monoclinic Y2W4Zn3C3 (#15) by DFT (r2SCAN) → 2p-projected electron count per C site in the occupied bands 3.2, occupied C 2p band center relative to the Fermi level -5.12 eV
marcasite-type OsAs2 by DFT (r2SCAN) → 5d-projected electron count per Os site in the occupied bands 7.1, osmium 5d band centre (filled states only, valence band top at zero) -2.51 eV, 4s-projected electron count per As site in the occupied bands 1.6, arsenic 4s band centre (filled states only, valence band top at zero) -11.08 eV, 4p-projected electron count per As site in the occupied bands 3.3, arsenic 4p band centre (filled states only, valence band top at zero) -3.66 eV
monoclinic Li4AlOsO6 (#5) by DFT (r2SCAN) → 3p-projected electron count per Al site in the occupied bands 0.6, aluminum 3p band centre (filled states only, valence band top at zero) -5.26 eV, 5d-projected electron count per Os site in the occupied bands 5.3, osmium 5d band centre (filled states only, valence band top at zero) -4.41 eV, 2p-projected electron count per O site in the occupied bands 5.1, oxygen 2p band centre (filled states only, valence band top at zero) -3.71 eV
tetragonal CaPdGa2Al4 (#123) by DFT (r2SCAN) → 4d-projected electron count per Pd site in the occupied bands 9.3, occupied Pd 4d band center relative to the Fermi level -4.61 eV, 4s-projected electron count per Ga site in the occupied bands 1.1, occupied Ga 4s band center relative to the Fermi level -7.14 eV, 4p-projected electron count per Ga site in the occupied bands 2.7, occupied Ga 4p band center relative to the Fermi level -3.02 eV
monoclinic LaMnTeO6 (#15) by r²SCAN+U → 5d-projected electron count per La site in the occupied bands 1.0, lanthanum 5d band centre (filled states only, valence band top at zero) -4.15 eV, 4f-projected electron count per La site in the occupied bands 0.2, lanthanum 4f band centre (filled states only, valence band top at zero) -3.01 eV, 3d-projected electron count per Mn site in the occupied bands 4.9, manganese 3d band centre (filled states only, valence band top at zero) -3.88 eV
cubic Na6MnBr6Cl2 (#225) by r²SCAN+U+rVV10 → 3d-projected electron count per Mn site in the occupied bands 5.2, manganese 3d band centre (filled states only, valence band top at zero) -3.09 eV, 4p-projected electron count per Br site in the occupied bands 5.7, bromine 4p band centre (filled states only, valence band top at zero) -1.75 eV, 3p-projected electron count per Cl site in the occupied bands 5.8, chlorine 3p band centre (filled states only, valence band top at zero) -1.85 eV
C9H7Mo2N7O6 (P-1) by r²SCAN+rVV10 → 2p-projected electron count per N site in the occupied bands 3.2, nitrogen 2p band centre (filled states only, valence band top at zero) -4.71 eV, 1s-projected electron count per H site in the occupied bands 0.6, hydrogen 1s band centre (filled states only, valence band top at zero) -6.48 eV
monoclinic Tl3Ni2PaO6 (#12) by r²SCAN+U → 6d-projected electron count per Pa site in the occupied bands 1.7, protactinium 6d band centre (filled states only, valence band top at zero) -3.96 eV, 5f-projected electron count per Pa site in the occupied bands 1.6, protactinium 5f band centre (filled states only, valence band top at zero) -2.02 eV, 2p-projected electron count per O site in the occupied bands 4.9, oxygen 2p band centre (filled states only, valence band top at zero) -2.46 eV
tetragonal Cs2TlZrOF5 (#107) by DFT (r2SCAN) → 4d-projected electron count per Zr site in the occupied bands 1.7, zirconium 4d band centre (filled states only, valence band top at zero) -3.69 eV, 2p-projected electron count per O site in the occupied bands 4.9, oxygen 2p band centre (filled states only, valence band top at zero) -1.13 eV, 2p-projected electron count per F site in the occupied bands 5.6, fluorine 2p band centre (filled states only, valence band top at zero) -3.75 eV
tetragonal SrRh2SnSb (#129) by DFT (r2SCAN) → 5s-projected electron count per Sb site in the occupied bands 1.6, occupied Sb 5s band center relative to the Fermi level -10.04 eV, 5p-projected electron count per Sb site in the occupied bands 3.5, occupied Sb 5p band center relative to the Fermi level -3.71 eV
triclinic C24H16Cd2N18 (#2) by r²SCAN+rVV10 → 1s-projected electron count per H site in the occupied bands 0.7, hydrogen 1s band centre (filled states only, valence band top at zero) -6.41 eV
hexagonal LaNi5Sn (#194) by DFT (r2SCAN) → 5d-projected electron count per La site in the occupied bands 2.6, occupied La 5d band center relative to the Fermi level -2.98 eV, 4f-projected electron count per La site in the occupied bands 0.3, occupied La 4f band center relative to the Fermi level -1.78 eV, 3d-projected electron count per Ni site in the occupied bands 8.9, occupied Ni 3d band center relative to the Fermi level -1.84 eV
hexagonal Y5Sn3Se (#193) by DFT (r2SCAN) → 4p-projected electron count per Se site in the occupied bands 4.5, occupied Se 4p band center relative to the Fermi level -4.57 eV
tetragonal Mg2Pt5ZnSi2 (#127) by DFT (r2SCAN) → 5d-projected electron count per Pt site in the occupied bands 9.1, occupied Pt 5d band center relative to the Fermi level -4.31 eV, 3d-projected electron count per Zn site in the occupied bands 10, occupied Zn 3d band center relative to the Fermi level -7.71 eV, 3p-projected electron count per Si site in the occupied bands 3.1, occupied Si 3p band center relative to the Fermi level -5.55 eV
La5CoAu2 (Pbam) by DFT (r2SCAN) → 5d-projected electron count per La site in the occupied bands 2.3, occupied La 5d band center relative to the Fermi level -1.55 eV, 4f-projected electron count per La site in the occupied bands 0.2, occupied La 4f band center relative to the Fermi level -1.50 eV, 3d-projected electron count per Co site in the occupied bands 7.9, occupied Co 3d band center relative to the Fermi level -1.84 eV
orthorhombic Sr3V2H2O5 (#71) by DFT (r2SCAN) → 3d-projected electron count per V site in the occupied bands 3.4, vanadium 3d band centre (filled states only, valence band top at zero) -2.43 eV, 2p-projected electron count per O site in the occupied bands 5.2, oxygen 2p band centre (filled states only, valence band top at zero) -3.94 eV, 1s-projected electron count per H site in the occupied bands 1.4, hydrogen 1s band centre (filled states only, valence band top at zero) -4.90 eV
Pd12AuIn3 (P4/mmm) by DFT (r2SCAN) → 5p-projected electron count per In site in the occupied bands 1.9, occupied In 5p band center relative to the Fermi level -3.66 eV
monoclinic MnInSn2Se4 (#10) by r²SCAN+rVV10 → 3d-projected electron count per Mn site in the occupied bands 5.3, occupied Mn 3d band center relative to the Fermi level -4.03 eV, 5s-projected electron count per In site in the occupied bands 1.4, occupied In 5s band center relative to the Fermi level -4.74 eV, 5p-projected electron count per In site in the occupied bands 1.5, 5s-projected electron count per Sn site in the occupied bands 1.9
orthorhombic Ca2AuZn5 (#63) by DFT (r2SCAN) → 5d-projected electron count per Au site in the occupied bands 9.8, occupied Au 5d band center relative to the Fermi level -4.72 eV, 3d-projected electron count per Zn site in the occupied bands 10, occupied Zn 3d band center relative to the Fermi level -7.49 eV
tetragonal CaPt2ZnGa (#119) by DFT (r2SCAN) → 4p-projected electron count per Ga site in the occupied bands 2.5, occupied Ga 4p band center relative to the Fermi level -3.83 eV
monoclinic C4N5S3Cl3 (#11) by r²SCAN+rVV10 → 3p-projected electron count per Cl site in the occupied bands 5.1, chlorine 3p band centre (filled states only, valence band top at zero) -3.10 eV
monoclinic AgCrHfS4 (#8) by DFT (r2SCAN) → 4d-projected electron count per Ag site in the occupied bands 9.8, silver 4d band centre (filled states only, valence band top at zero) -3.32 eV, 3d-projected electron count per Cr site in the occupied bands 4.7, chromium 3d band centre (filled states only, valence band top at zero) -2.30 eV, 5d-projected electron count per Hf site in the occupied bands 2.6, 3p-projected electron count per S site in the occupied bands 4.7
trigonal KIn2AlCl6 (#164) by r²SCAN+rVV10 → 3p-projected electron count per Cl site in the occupied bands 5.5, chlorine 3p band centre (filled states only, valence band top at zero) -2.54 eV
tetragonal Y5Ag (#123) by DFT (r2SCAN) → 4d-projected electron count per Y site in the occupied bands 2.1, occupied Y 4d band center relative to the Fermi level -1.00 eV, 4d-projected electron count per Ag site in the occupied bands 9.7, occupied Ag 4d band center relative to the Fermi level -5.13 eV